DFT results

| Formula | Symmetry | Functional | Result |
|---|---|---|---|
| Mg6ZnAl2 | P-62m | DFT-r2SCAN | mean Bader basin volume V_Bader of Mg 8.0 Å³; mean Bader basin volume V_Bader of Zn 42.1 Å³; mean Bader basin volume V_Bader of Al 44.5 Å³ |
| Ca2IrGa7 | P-4m2 | DFT-r2SCAN | mean Bader basin volume V_Bader of Ca 14.1 Å³; mean Bader basin volume V_Bader of Ir 25.4 Å³; mean Bader basin volume V_Bader of Ga 19.3 Å³ |
| Ta₄C₃ | C2/m, #12 | DFT-r2SCAN | mean Bader basin volume V_Bader of Ta 13.3 Å³; mean Bader basin volume V_Bader of C 11.0 Å³ |
| Sc₂Pd₈Si | Immm, #71 | DFT-r2SCAN | mean Bader basin volume V_Bader of Sc 9.9 Å³; mean Bader basin volume V_Bader of Pd 18.0 Å³; mean Bader basin volume V_Bader of Si 9.7 Å³ |
| Ti₂MoAu | P4/mmm, #123 | DFT-r2SCAN | mean Bader basin volume V_Bader of Ti 10.4 Å³; mean Bader basin volume V_Bader of Mo 20.5 Å³; mean Bader basin volume V_Bader of Au 23.5 Å³ |
| Mo₃Se₂S₂ | P1, #1 | DFT-r2SCAN | mean Bader basin volume V_Bader of Mo 13.6 Å³; mean Bader basin volume V_Bader of Se 27.8 Å³; mean Bader basin volume V_Bader of S 23.1 Å³ |
| C₂₀H₁₂AgN₃O₃ | P-1, #2 | r2SCAN+rVV10 | mean Bader basin volume V_Bader of Ag 20.9 Å³; mean Bader basin volume V_Bader of C 10.6 Å³; mean Bader basin volume V_Bader of O 15.8 Å³; mean Bader basin volume V_Bader of N 10.5 Å³; mean Bader basin volume V_Bader of H 6.3 Å³ |
| Ca₃Mg₂Rh | C2/c, #15 | DFT-r2SCAN | mean Bader basin volume V_Bader of Ca 17.9 Å³; mean Bader basin volume V_Bader of Mg 27.9 Å³; mean Bader basin volume V_Bader of Rh 53.9 Å³ |
| LiPbBiBr6 | P-31c | r2SCAN+rVV10 | mean Bader basin volume V_Bader of Li 3.9 Å³; mean Bader basin volume V_Bader of Pb 25.5 Å³; mean Bader basin volume V_Bader of Bi 21.9 Å³; mean Bader basin volume V_Bader of Br 38.6 Å³ |
| SrPt₃Al₉ | R32, #155 | DFT-r2SCAN | mean Bader basin volume V_Bader of Sr 17.2 Å³; mean Bader basin volume V_Bader of Pt 40.0 Å³; mean Bader basin volume V_Bader of Al 10.5 Å³ |
| Cs₂InP | Amm2, #38 | r2SCAN+rVV10 | mean Bader basin volume V_Bader of Cs 41.8 Å³; mean Bader basin volume V_Bader of In 38.8 Å³; mean Bader basin volume V_Bader of P 40.0 Å³ |
| Mg₃MoH₆ | R-3, #148 | DFT-r2SCAN | mean Bader basin volume V_Bader of Mg 5.8 Å³; mean Bader basin volume V_Bader of Mo 20.9 Å³; mean Bader basin volume V_Bader of H 9.4 Å³ |
| Mg₃ZrNi₄ | P4/mmm, #123 | DFT-r2SCAN | mean Bader basin volume V_Bader of Mg 5.6 Å³; mean Bader basin volume V_Bader of Zr 13.5 Å³; mean Bader basin volume V_Bader of Ni 21.8 Å³ |
| AgAl₆ | R-3, #148 | DFT-r2SCAN | mean Bader basin volume V_Bader of Ag 21.4 Å³; mean Bader basin volume V_Bader of Al 15.4 Å³ |
| BaMgAgGa2 | Imm2 | DFT-r2SCAN | mean Bader basin volume V_Bader of Ba 27.5 Å³; mean Bader basin volume V_Bader of Mg 8.3 Å³; mean Bader basin volume V_Bader of Ag 30.5 Å³; mean Bader basin volume V_Bader of Ga 27.2 Å³ |
| ZrAuAl | P-6m2 | DFT-r2SCAN | mean Bader basin volume V_Bader of Zr 15.1 Å³; mean Bader basin volume V_Bader of Au 28.9 Å³; mean Bader basin volume V_Bader of Al 11.5 Å³ |